With DFT-PBEsol, we obtain for Cd5HgSe5Te (Cm) a cell length a of 16.10 Å, a unit cell dimension b of 4.360 Å and a c of 10.37 Å.
With MS1, we obtain for CMgN2 (110) (I-42d, #122) (15.8 Å thick layer) (remark: doubtful: it includes the strain energy of another functional's geometry) a surface energy σ of 0.40 J/m2.
With DFT (r2SCAN), we obtain for Cd2HgPbSe4 (I-42m, #121) a polycrystalline transverse sound velocity of 0.848 km s⁻¹ and a Debye temperature Θ_D from the average sound velocity of 91.00 K.
With DFT-PBEsol, we obtain for Ba2PdAg3Sb4 (P-4m2) (remark: doubtful) an average DOS within approximately ±0.4 eV of the Fermi level of 0.376 states/eV per atom.
With optB86b-vdW, we obtain for Co3Cu4 (R3m, #160) an average DOS within approximately ±0.4 eV of the Fermi level of 0.750 states/eV per atom, a spin polarisation near the Fermi level of -52.39 % and a largest local spin magnetic moment μ_spin of 1.568 μ_B.
Calculations on substitutional Ag on the Mg site in Mg2Rh (I4/mcm, #140) (1/16 substitution) with DFT (r2SCAN) yield a cell length a of 6.145 Å, a c of 5.824 Å, an average distance from the impurity site to the 4 nearest atoms of 2.736 Å and a volumetric strain based on volume per atom of -0.353 %.
With hybrid DFT (HSE06), we obtain for Cu4PtTi (F-43m, #216) a ν_H of 0.343.
With DFT (r2SCAN), we obtain for In4PdSr (Cmcm, #63) a calculated energy band gap of 0.00 eV.
With DFT-PBEsol, we obtain for a neutral Li interstitial in AlCr2O6Sc (R3, #146) (40-atom host supercell, chemical potentials taken from the elemental phases) a ΔE_f of 0.06 eV.
Calculations on a neutral Ge vacancy in Sr5Ge2Sb (Fmmm) (32-atom cell, from the pure elements) with rev-vdW-DF2 (remark: doubtful: it includes the strain energy of another functional's geometry) yield a ΔE_f of 2.39 eV.
Calculations on ordered Ga0.2Al0.8P0.8As0.2 (010) (Cm, #8) (3.9 Å thick layer) with HSEsol (remark: doubtful: it includes the strain energy of another functional's geometry) yield a surface energy σ of 0.80 J/m2.
With DFT-PBEsol, we obtain for BiPRh2S2 (P21, #4) a heat of formation of -0.55 eV per atom.
Calculations on substitutional Cd on the Al site (site 4 of 4) in Al7As5N2 (Cm, #8) (1/14 substitution) with SCAN+rVV10 (remark: doubtful) yield a net spin magnetisation per cell of 0.304 μ_B and a largest local spin magnetic moment μ_spin of 0.055 μ_B.
Calculations on Cu4MnSc5 (110) (P4/mmm, #123) (6.7 Å thick layer) with HISS (remark: doubtful) yield a spin polarisation near the Fermi level of 2.14 %.
Calculations on BeS2Zn (100) (Pna21, #33) (12.4 Å thick layer) with hybrid DFT (HSE06) yield an E_vac − E_VBM of 6.86 eV.
Calculations on a neutral Sc antisite on the Rh site in Cu4RhSc (F-43m, #216) (24-atom host supercell, chemical potentials taken from the elemental phases) with rev-vdW-DF2 (remark: doubtful: it includes the strain energy of another functional's geometry) yield a ΔE_f of 0.16 eV.
Calculations on the (001) surface of Lu5Ir2 (C2/c) (7.0 Å film) with hybrid DFT (HSE06) (remark: doubtful: it includes the strain energy of another functional's geometry) yield a surface energy σ of 1.30 J/m2.
With r2SCAN+rVV10, we obtain for Sb6Se5Sn3Te7 (P1, #1) a heat of formation of -0.23 eV per atom.
With DFT (r2SCAN), we obtain for a (100)-oriented film of FNbO3Rb2 (thickness ≈ 10 Å) an electron affinity (EA) of 3.01 eV.
With vdW-DF2, we obtain for the (100) surface of In2GaAs2Sb (I-4m2) (8.6 Å film) (remark: doubtful: it includes the strain energy of another functional's geometry) a surface energy σ of 0.38 J/m2.
With PET-OMAD-S (machine-learned potential), we obtain for ScTa8 (I4/mmm) a heat of formation of 0.08 eV per atom.
With DFT-PBEsol, we obtain for a neutral Sr interstitial in SrRh6SbAs3 (P-6m2) (33-atom cell, from the pure elements) a ΔE_f of 5.94 eV.
With DFT (r2SCAN), we obtain for Bi2Ti (010) (Fddd, #70) (10.1 Å thick layer) an average nearest-neighbor distance of 2.896 Å, a z_max − z_min of the slab's atomic positions of 9.377 Å and a closest atom–atom distance of 2.817 Å.
Calculations on substitutional Sr on the K site (site 1 of 2) in Br6K3La (R-3, #148) (1/12 substitution) with DFT-PBEsol yield a substitutional energy of 0.72 eV.
With r2SCAN+SOC, we obtain for a neutral H interstitial in La4Ge3 (I-43d) (28-atom cell, La-rich) (remark: doubtful: it includes the strain energy of another functional's geometry) a ΔE_f of -0.18 eV.
Calculations on Hg3Pd4 (Immm, #71) with hybrid DFT (HSE06) yield a V/N of 17.2 Å³ per atom.
With hybrid DFT (HSE06), we obtain for substitutional In on the Zn site in As2Pd7Sb2Zn (C2/m, #12) (1/4 substitution) an average DOS within approximately ±0.4 eV of the Fermi level of 0.325 states/eV per atom.
Calculations on TaWS4 (Pmmn) with r2SCAN+D3(BJ) yield a cell length a of 3.247 Å, a unit cell dimension b of 12.21 Å and a c of 5.642 Å.
With MACE-MPA-0 (machine-learned potential), we obtain for the neutral O vacancy (site 2 of 4) in α-NbO2 (I41/a, #88) (supercell of 48 atoms, under oxygen-rich conditions) a ΔE_f of 5.15 eV.
With DD-PBE0, we obtain for a neutral As vacancy (8-fold site) in CsMg4As3 (P4/mmm) (32-atom cell) a calculated occupied-unoccupied gap of 0.000 eV.
Calculations on Cu2LaSb2Sr (P-3m1, #164) with DFT-PBEsol yield a V/N of 24.6 Å³ per atom.
Calculations on As3BiS6 (P21/m, #11) with rVV10 yield a calculated largest gap near E_F of 0.873 eV and a calculated occupied-unoccupied gap of 0.873 eV.